First-principles data

Within HSE06 on r2SCAN+rVV10 geometries, NaCl-type Al0.67Sc0.33N with zinc substituting for 2.08% of the cations and oxygen for 2.08% of the anions (fully relaxed, single Al31Sc16ZnN47O SQS) (remark: not checked against measurements) is found to have a VBO vs. wurtzite phase, anion-site alignment of 0.92 eV and a conduction band edge position relative to the wurtzite conduction band edge, aligned at the anions of -0.87 eV.
Within HSE06 on r2SCAN+rVV10 geometries, rock salt ZnO with Co on 8.33% of the cation sites (stress-free, one quasi-random Zn44Co4O48 cell) (remark: not checked against measurements) is found to have a VBO vs. wurtzite phase, anion-site alignment of -0.24 eV and a conduction band edge position relative to the wurtzite conduction band edge, aligned at the anions of 0.29 eV.
Within HSE06 on r2SCAN+rVV10 geometries, layered hexagonal (held flat) AlN with Sr on 8.33% of the cation sites and Zr on 8.33% of the cation sites (stress-free, one quasi-random Al40Sr4Zr4N48 cell) (remark: not checked against measurements) is found to have a VBO vs. wurtzite phase, anion-site alignment of 0.49 eV and a conduction band edge position relative to the wurtzite conduction band edge, aligned at the anions of 0.18 eV.
Within HSE06 on r2SCAN+rVV10 geometries, rock salt Al0.67Sc0.33N with Si on 4.17% of the cation sites and C on 4.17% of the anion sites (stress-free, one quasi-random Al30Sc16Si2C2N46 cell) (remark: not checked against measurements) is found to have a VBO vs. wurtzite phase, anion-site alignment of 0.29 eV and a conduction band edge position relative to the wurtzite conduction band edge, aligned at the anions of -0.70 eV.